r2SCAN on r2SCAN+rVV10 geometries gives a surface Ti atom (bonded to 5 N, and to C of the adsorbate; 0.1 Å below the adsorbate-free surface's top heavy atom) beside the adsorbed product of the step CCTBA → CO* + C11H10Co2O5* (CCTBA dissociates at its Co-C bond) on bare TiN(100) (coverage 0.86 per nm²) (remark: the product may have lower forms) a ground-state Bader charge of Ti of 1.81 e and a final-state Bader charge of Ti, including the core-hole charge of 1.45 e.